Simulation summary

Compound, Space group, Case, Functional, Electron work function [eV]
Nd2BiO2, "I4/mmm, tetragonal", (102)-oriented surface, r2SCAN+rVV10, 3.41